## rock-salt AlN co-doped with 8.33 at.% Sr and 8.33 at.% Ge (cation basis), unstressed, disorder represented by a single Al40Sr4Ge4N48 quasirandom cell
r2SCAN+rVV10 results
effective coordination number of N: 5.3
mean bond distance of N to its bonded neighbours: 2.043 Å

## AlN in the flat-layer P6_3/mmc-type hexagonal structure (planarity imposed), with Ca on 16.7% and Si on 16.7% of cation sites, +2% biaxial strain relative to the wurtzite phase's (0001) plane, one Al32Ca8Si8N48 SQS cell
r2SCAN+rVV10 results
effective coordination number of N: 3.3
mean bond distance of N to its bonded neighbours: 1.857 Å

## rock salt GaN with Ca on 16.7% of the cation sites and Nb on 8.33% of the cation sites, stress-free, one quasi-random Ga36Ca8Nb4N48 cell
r2SCAN+rVV10 results
effective coordination number of N: 4.1
mean bond distance of N to its bonded neighbours: 2.054 Å

## AlN in the flat-layer P6_3/mmc-type hexagonal structure (planarity imposed), with Li on 16.7% and P on 16.7% of cation sites, unstressed, disorder represented by a single Al32Li8P8N48 quasirandom cell
r2SCAN+rVV10 results
effective coordination number of N: 3.8
mean bond distance of N to its bonded neighbours: 1.858 Å

## wurtzite GaN with Ca on 16.7% of the cation sites and Zr on 16.7% of the cation sites, (0001) film at -2% biaxial strain, one quasi-random Ga32Ca8Zr8N48 cell
r2SCAN+rVV10 results
effective coordination number of N: 3.6
mean bond distance of N to its bonded neighbours: 1.984 Å

## rock-salt GaN co-doped with 8.33 at.% Li and 16.7 at.% Hf (cation basis), unstressed, disorder represented by a single Ga36Hf8Li4N48 quasirandom cell
r2SCAN+rVV10 results
effective coordination number of N: 5.6
mean bond distance of N to its bonded neighbours: 2.127 Å